Calculated properties

| Crystal | Space group | Theory | Result |
|---|---|---|---|
| LN-type SnZnO3 | - | r²SCAN | elastic modulus C44 78.53 GPa; VRH Poisson's ratio 0.311; longitudinal wave speed c_L in a polycrystal 6.692 km/s; S-wave velocity of the polycrystalline material 3.505 km/s; Debye temperature Θ_D from the average sound velocity 521.1 K |
| ZnCoRuTa | F-43m, cubic | GGA-PBEsol | elastic modulus C44 119.3 GPa; VRH Poisson's ratio 0.317; longitudinal wave speed c_L in a polycrystal 5.458 km/s; S-wave velocity of the polycrystalline material 2.824 km/s; Debye temperature Θ_D from the average sound velocity 396.2 K |
| Ni4Rh | I4/m, tetragonal | MACE-MPA-0 (machine-learned potential) | elastic modulus C44 129.0 GPa; VRH Poisson's ratio 0.308; longitudinal wave speed c_L in a polycrystal 5.949 km/s; S-wave velocity of the polycrystalline material 3.131 km/s; Debye temperature Θ_D from the average sound velocity 458.9 K |
| La2AsSe | P4/mmm | PET-MAD-S 1.6 (machine-learned potential) | elastic modulus C44 24.05 GPa; VRH Poisson's ratio 0.258; longitudinal wave speed c_L in a polycrystal 4.330 km/s; S-wave velocity of the polycrystalline material 2.471 km/s; Debye temperature Θ_D from the average sound velocity 266.6 K |
| ordered Ta0.8Nb0.2Mo | P4/mmm, tetragonal | MACE-MPA-0 (machine-learned potential) | elastic modulus C44 47.50 GPa; VRH Poisson's ratio 0.369; longitudinal wave speed c_L in a polycrystal 5.396 km/s; S-wave velocity of the polycrystalline material 2.456 km/s; Debye temperature Θ_D from the average sound velocity 321.2 K |
| FeRh2Ti | C2/m, monoclinic | PET-OMat-S (machine-learned potential) | elastic modulus C44 104.9 GPa; VRH Poisson's ratio 0.283; longitudinal wave speed c_L in a polycrystal 5.454 km/s; S-wave velocity of the polycrystalline material 3.002 km/s; Debye temperature Θ_D from the average sound velocity 414.9 K |
| Al3Ag3Cu | R3, rhombohedral | PET-MAD-S 1.6 (machine-learned potential) | elastic modulus C44 27.15 GPa; highest Γ-point phonon frequency of the simulation cell 283.1 1/cm; excess enthalpy over a mechanical mixture of R3 Ag4Al3 and R3 Cu4Al3 24.41 meV per atom; VRH Poisson's ratio 0.367; longitudinal wave speed c_L in a polycrystal 4.227 km/s; S-wave velocity of the polycrystalline material 1.939 km/s |
| Ca2Ba2P2O | I4/mmm, tetragonal | optB88-vdW | elastic modulus C44 25.46 GPa; VRH Poisson's ratio 0.226; longitudinal wave speed c_L in a polycrystal 5.036 km/s; S-wave velocity of the polycrystalline material 2.997 km/s; Debye temperature Θ_D from the average sound velocity 334.2 K |
| Ni3Co | R-3m, rhombohedral | EAM (force field) | elastic modulus C44 68.76 GPa; VRH Poisson's ratio 0.307; longitudinal wave speed c_L in a polycrystal 5.663 km/s; S-wave velocity of the polycrystalline material 2.990 km/s; Debye temperature Θ_D from the average sound velocity 448.0 K |
| LuLiS2 | I41/amd, tetragonal | optB88-vdW | elastic modulus C44 38.10 GPa; VRH Poisson's ratio 0.205; longitudinal wave speed c_L in a polycrystal 4.786 km/s; S-wave velocity of the polycrystalline material 2.916 km/s; Debye temperature Θ_D from the average sound velocity 356.3 K |
| Ga2Ir4SrGe4 | I-42m, tetragonal | SevenNet-0 (machine-learned potential) | elastic modulus C44 32.11 GPa; VRH Poisson's ratio 0.402; longitudinal wave speed c_L in a polycrystal 4.141 km/s; S-wave velocity of the polycrystalline material 1.675 km/s; Debye temperature Θ_D from the average sound velocity 212.5 K |
| Ni8LaCaSr2 | R3m, rhombohedral | SevenNet-0 (machine-learned potential) | elastic modulus C44 20.07 GPa; highest Γ-point phonon frequency of the simulation cell 220.8 1/cm; excess enthalpy over a mechanical mixture of R3m Ca3LaNi8 and R3m Sr3LaNi8 8.763 meV per atom; VRH Poisson's ratio 0.377; longitudinal wave speed c_L in a polycrystal 4.181 km/s; S-wave velocity of the polycrystalline material 1.857 km/s |
| Ni2PdCo | R3m, rhombohedral | PET-OMat-S (machine-learned potential) | elastic modulus C44 66.18 GPa; VRH Poisson's ratio 0.313; longitudinal wave speed c_L in a polycrystal 5.519 km/s; S-wave velocity of the polycrystalline material 2.879 km/s; Debye temperature Θ_D from the average sound velocity 417.7 K |
| Al3RuNb2 | P63/mmc, hexagonal | GGA-PBEsol | elastic modulus C44 107.8 GPa; highest Γ-point phonon frequency of the simulation cell 525.3 1/cm; VRH Poisson's ratio 0.274; longitudinal wave speed c_L in a polycrystal 6.751 km/s; S-wave velocity of the polycrystalline material 3.769 km/s; Debye temperature Θ_D from the average sound velocity 503.8 K |
| AlSCl | P3m1 | PET-MAD-S 1.6+D3(BJ) (machine-learned potential) | elastic modulus C44 6.46 GPa; VRH Poisson's ratio 0.275 |
| Mg4AsSe2I | I-4, tetragonal | PET-OMat-S (machine-learned potential) | elastic modulus C44 18.89 GPa; highest Γ-point phonon frequency of the simulation cell 311.4 1/cm; VRH Poisson's ratio 0.325; longitudinal wave speed c_L in a polycrystal 4.162 km/s; S-wave velocity of the polycrystalline material 2.121 km/s; Debye temperature Θ_D from the average sound velocity 229.2 K |
| Cu2P | Fm-3m, cubic | GGA-PBEsol | elastic modulus C44 59.18 GPa; VRH Poisson's ratio 0.336; longitudinal wave speed c_L in a polycrystal 5.590 km/s; S-wave velocity of the polycrystalline material 2.776 km/s; Debye temperature Θ_D from the average sound velocity 390.8 K |
| PbSr4S5 | I4/m, tetragonal | PET-OMat-S (machine-learned potential) | elastic modulus C44 23.92 GPa; VRH Poisson's ratio 0.239; longitudinal wave speed c_L in a polycrystal 4.595 km/s; S-wave velocity of the polycrystalline material 2.691 km/s; Debye temperature Θ_D from the average sound velocity 293.5 K |
| GaGeSe | R-3m, rhombohedral | DFT-LDA | elastic modulus C44 11.02 GPa; VRH Poisson's ratio 0.261 |
| CoV8 | I4/mmm, tetragonal | MEAM (force field) | elastic modulus C44 52.29 GPa; VRH Poisson's ratio 0.347; longitudinal wave speed c_L in a polycrystal 5.986 km/s; S-wave velocity of the polycrystalline material 2.896 km/s; Debye temperature Θ_D from the average sound velocity 408.6 K |
| Al3AgTi2 | P3m1, trigonal | EAM (force field) | elastic modulus C44 18.43 GPa; VRH Poisson's ratio 0.368; longitudinal wave speed c_L in a polycrystal 4.964 km/s; S-wave velocity of the polycrystalline material 2.267 km/s; Debye temperature Θ_D from the average sound velocity 294.5 K |
| PtLaBN | P4/nmm, tetragonal | PET-OMAD-S (machine-learned potential) | elastic modulus C44 29.83 GPa; VRH Poisson's ratio 0.324; longitudinal wave speed c_L in a polycrystal 4.796 km/s; S-wave velocity of the polycrystalline material 2.445 km/s; Debye temperature Θ_D from the average sound velocity 335.7 K |
| Cd4AsSe2I | I-4, tetragonal | PET-OMat-S (machine-learned potential) | elastic modulus C44 16.58 GPa; VRH Poisson's ratio 0.343; longitudinal wave speed c_L in a polycrystal 3.213 km/s; S-wave velocity of the polycrystalline material 1.572 km/s; Debye temperature Θ_D from the average sound velocity 164.9 K |
| V4MoRh5 | P4/mmm | PET-OMat-S (machine-learned potential) | elastic modulus C44 134.1 GPa; VRH Poisson's ratio 0.303 |